- NiAl (space group Pm-3m), Mo on Al's site: optB86b-vdW on r²SCAN geometries (remark: not checked against measurements) heat of solution of molybdenum (references: bulk Mo and bulk Al) 2.29 eV
- an isolated pair of neutral Zr and Os atoms, lowest electronic state found, classical scattering by the repulsive part of the potential, Zr striking Os at rest, by laboratory energy: scalar-relativistic r²SCAN (remark: not checked against measurements) S_n at 148 eV 305 eV Å², S_n at 444 eV 627 eV Å², S_n at 1480 eV 1240 eV Å², S_n at 4439 eV 2080 eV Å²
- ZrO2:Zn (Pca2₁, 3.12% cation-site substitution, 1.56% of O sites vacant for charge balance), stress-free, one quasi-random Zr31ZnO63 cell, single domain, axis 1 the long one and 3 along the polarization as counted from fluorite: DFT (LDA) (remark: not checked against measurements) C11 374 GPa, C22 376 GPa, C33 370 GPa, C23 130 GPa, C13 123 GPa, C12 154 GPa
- freestanding (112)-oriented tetragonal Hf0.5Zr0.5O2 (P42/nmc) thin film with a thickness of 16 cation layers, indexed on a 3.6 × 3.6 × 5.2 Å cell, Hf and Zr in alternate planes, bare: r²SCAN+rVV10 (remark: not checked against measurements; it may have no barrier to the lower form; only metastable) surface energy per unit area (mean of both faces) 1.94 J/m^2, energy with respect to the bulk monoclinic (P21/c) phase 371.7 meV per cation, energy relative to the most stable structure found for this film 46 meV per cation, magnitude of the vacuum-level offset between the two faces 0.01 eV
- gaseous Zn(dmae)2, name: bis(2-dimethylaminoethoxo)zinc: binary-encounter-Bethe (BEB) theory on Hartree-Fock orbitals with an ωB97M-V threshold (remark: not checked against measurements) maximum total electron-impact ionization cross section 29.7 Å², electron energy at the ionization cross section maximum 84 eV
- reaction Ru(EtCp)(dmpd)* → Ru(dmpd)* + (EtCp)* on Ru(0001) precovered with 3.8 NH per nm², 1.59 nm² cell, dmpd: 2,4-dimethylpentadienyl: optB88-vdW//rev-vdW-DF2 (remark: the same calculation in rev-vdW-DF2 missed its lab check on clean surfaces' barriers; the saddle is mainly another motion than the bond's breaking; the clean surface's value is doubtful) ΔE_TS relative to the clean surface (gas-phase reference for both) 0.74 eV
- the gas-phase reaction Ta(SiH3)Cl4 → Ta(SiH3)Cl3 + Cl: a collision-limit estimate on PBE0-D3(BJ) (remark: not checked against measurements) maximum possible log10 k∞ at 200 °C, k∞ in s⁻¹ -24.4, maximum possible log10 k∞ at 300 °C, k∞ in s⁻¹ -17.3, maximum possible log10 k∞ at 400 °C, k∞ in s⁻¹ -12.2
- MoBr4* on the Mo/N-terminated β-Mo2N(001) surface: rev-vdW-DF2 shortest bond from adsorbate Mo to surface Mo 2.22 Å, shortest adsorbate-to-substrate Br–Mo bond distance 2.65 Å, maximum Mo-Br bond length within the adsorbate 2.63 Å
- a-InGaO (In:Ga = 3:1), O atom (bonded to 2 In and 1 Ga; 2.58 Å from the defect) at an O vacancy holding one H (charge +1; as H on metal; the missing O was bonded to 4 In; nearest metals In at 2.0 Å, In at 2.4 Å, In at 2.5 Å, In at 2.6 Å and In at 3.2 Å): DFT (r2SCAN) (remark: such values missed their lab check; a learned potential made the glass) electric quadrupole coupling constant C_Q of the O-17 nucleus 5.66 MHz, asymmetry parameter η of the electric field gradient tensor 0.04
- CH2N on the Ni/Si-terminated (111) surface of NiSi: RPBE//rev-vdW-DF2 (remark: the same calculation in rev-vdW-DF2 missed its lab check) formation energy relative to CH4(g), NH3(g) and H2(g) 1.25 eV
- gaseous NI3: PBE0-D3(BJ) d(N-I), centre to ligand 2.088 Å, intrinsic atomic orbital partial charge on the central nitrogen -0.69 e, Bader charge of the central N atom -0.89 e
- amorphous HfO2 with 6.7 OH per nm², reaction C5H7O2* + H2 → Hacac + H* at a full inhibitor layer of acetylacetone (enol) (bound by Hacac + OH* → C5H7O2* + H2O; 3.3 per nm²), 1.19 nm² cell, gas at 10 Pa: transition-state theory on r²SCAN+rVV10 (remark: this method missed its lab check on layers' densities and losses; a lower path may exist; no saddle was found; one patch of a glass that a learned potential made; the loss may only thin the layer) log10 of the net rate per site in s⁻¹ at 150 °C, ignoring competing reactions -21.6, log10 of the net rate per site in s⁻¹ at 250 °C, ignoring competing reactions -15.7, log10 of the net rate per site in s⁻¹ at 350 °C, ignoring competing reactions -11.8, log10 of the net rate per site in s⁻¹ at 450 °C, ignoring competing reactions -9.0
- HCl on Si-terminated tetragonal MoSi2(112): rev-vdW-DF2 (remark: this method missed its lab check on binding energies) harmonic free energy of adsorption at 10 Pa and 200 °C 0.69 eV, harmonic free energy of adsorption at 10 Pa and 300 °C 0.88 eV, harmonic free energy of adsorption at 10 Pa and 400 °C 1.08 eV
- gaseous AlEt3, name: triethylaluminium: r²SCAN-D4//ωB97X-D3(BJ) adiabatic ionisation energy 7.92 eV
- gas-phase reaction IrCp(chd) + NH3 → Ir(NH2)(chd) + CpH, chd: 1,3-cyclohexadiene: r²SCAN-D4//PBE0-D3(BJ) (remark: not checked against measurements; the saddle lies below the separated products; the barrier from the reactants' complex may be much higher) ΔH‡ (298 K), one step, relative to separated reactants 127.1 kJ mol⁻¹
- methyl-terminated OSG (SiCOH) with Me/Si ≈ 0.67 (Si27C18O45H54 cell), reaction Si-CH3 + NH3 → Si-NH2 + CH4 of one molecule with one Si-CH3 bond, at the bond with the lowest transition state found: PBE0-D3(BJ) on r²SCAN+rVV10 geometries (remark: barely checked against measurements; the glass is a bond-switching model; probably about 0.2 eV too low, to judge by coupled cluster on molecules) E_act with respect to the molecule's most favorable state next to the bond 1.54 eV
- a shorted capacitor of tetragonal (P4mm) PbTiO3 (001) between RuO2-ended SrRuO3(001) electrodes, 17 cation planes thick, ending in PbO, cubic perovskite SrRuO3 strained to fit the film, abrupt single-domain model, with Ba in place of all the outermost cations at its top interface, polarized away from the top interface, planes counted from the interface that the polarization points away from: r²SCAN+rVV10 (remark: not checked against measurements) layer-averaged cation Bader charge (cation layer 1) 1.57 e, layer-averaged cation Bader charge (cation layer 2) 2.28 e, layer-averaged cation Bader charge (cation layer 3) 1.44 e, layer-averaged cation Bader charge (cation layer 4) 2.31 e, layer-averaged cation Bader charge (cation layer 5) 1.44 e, layer-averaged cation Bader charge (cation layer 6) 2.31 e
- Si (silicon), vanadium interstitial defect, charge 0, spin 5/2, about Td symmetry, nucleus: Si with 4 Si at 2.35 to 2.36 Å, 4.51 Å from the atom with the most spin, mean of 12 alike: PBEsol on HSE06 geometries (remark: the ground state is unsure) local spin population from Voronoi analysis 0.017 electrons
- monoclinic (P21/c) Hf0.5Zr0.5O2 with Gd on 6.25% of the cation sites and compensating vacancies on 1.56% of the O sites, clamped to the polar phase's (111) plane at +2% biaxial strain, in its own lowest orientation, one quasi-random Hf15Zr15Gd2O63 cell: DFT (LDA) (remark: not checked against measurements) ⟨ε^S⟩, static relative permittivity 19.3, out-of-plane static permittivity at fixed strain, long axis about 55° and twofold axis about 55° from the film normal, with the normal inside the obtuse monoclinic angle 19.7, mean high-frequency relative permittivity 5.22, minimum principal value of the static relative permittivity tensor at fixed strain 16.5, second-largest principal static permittivity at constant strain 20.4, largest principal static ε_r at constant strain 20.9
- Si0.5Ge0.5(100)-(2×1), with one H on each dimer atom, etch step H(g) → H (on the site's own Si), with the surface's Ge-Si (the named bond) parted (the first reaction of H• near the Si-Ge back bond of (*Ge)2SiH2; once the site has reacted with 1 H2), at a site where one Si atom starts bonded to H at 1.49, H at 1.49, Ge at 2.38, Ge at 2.38 Å, 1.22 nm² cell: r²SCAN+rVV10 (remark: one random arrangement of the alloy) Si-H distance of the newly formed bond in the product 1.49 Å
- the gas-phase dissociative ionization e⁻ + PdCp(OH) → Pd(OH)⁺ + Cp + 2 e⁻: B2GP-PLYP-D3(BJ)//ωB97X-D3(BJ) (remark: not checked against measurements; a ground state's spin is unsure) thermodynamic threshold energy at 0 K 11.56 eV
- a-InZnO (In:Zn = 5:1), O atom (bonded to 3 In and 1 Zn at 2.09 to 2.28 Å), defect-free, quenched sample 2: DFT (r2SCAN) (remark: such values missed their lab check; a learned potential made the glass; the sign means little, as η is near 1) electric quadrupole coupling constant C_Q of the O-17 nucleus -1.82 MHz, asymmetry parameter η of the electric field gradient tensor 0.97
- O vacancy with added NH near the interface of amorphous SiO2 on amorphous InGaZnO4, 1.3 Å into the amorphous InGaZnO4 from interface 1: DFT (r2SCAN) (remark: one site in one model; not checked against measurements) binding energy (positive if bound) relative to a free NH radical, charge 0 before and after 4.94 eV
- reaction Rh(C2H4)2(acac)(g) + 3/4 CH3OH(g) → Rh(s) + 2 C2H4(g) + 3/2 C2H2(g) + 11/4 CO(g) + 7/2 H2(g), acac: acetylacetonate: r²SCAN+rVV10//rev-vdW-DF2 (remark: this method missed its lab check, putting depositions too far uphill) electronic contribution to the reaction energy 8.94 eV, free energy change of the reaction at 200 °C, 1 bar of each gas 2.29 eV, free energy change of the reaction at 300 °C, 1 bar of each gas 1.15 eV, free energy change of the reaction at 400 °C, 1 bar of each gas 0.00 eV